Compound, Space group, Method, Atomic volume [A^3/atom]
Y4SnPTe2, P2/m, SevenNet-0 (machine-learned potential), 28